Simulation summary

## In2O7Ti2 (No. 12), -2% biaxial strain in the (001) plane
PBEsol+DMFT results
largest long-lived d-shell local moment in the paramagnetic state: 0.000 Bohr magnetons
maximum instantaneous local moment of a d shell: 1.196 Bohr magnetons

## alpha-quartz silica, +3% shear strain between [0001] and [11-20]
r²SCAN results
average electron effective mass: 0.50 mₑ
experiment: SiO2 (amorphous): electron mass 0.5 m_e (film, tunnelling effective mass, thermally grown thin oxide, Fowler-Nordheim tunnelling)